Calculations on the reaction SiCl2(g) → SiCl2* (addition to dangling bonds; the Si atom bridges the two sites) at the two atoms of one dimer (bare Si and bare Si) on otherwise H-passivated Si(001)-2×1 surface (2.36 nm² slab cell) with transition-state theory on RPBE//r2SCAN+rVV10 (remark: r2SCAN+rVV10 missed its lab check on barriers; a lower path may exist) yield a log10 of the rate constant in s⁻¹ from the adsorbed state at 400 °C of 6.8, a log10 of the rate constant in s⁻¹ from the adsorbed state at 600 °C of 8.1, a log10 of the rate constant in s⁻¹ from the adsorbed state at 800 °C of 8.9 and a log10 of the rate constant in s⁻¹ from the adsorbed state at 1000 °C of 9.4.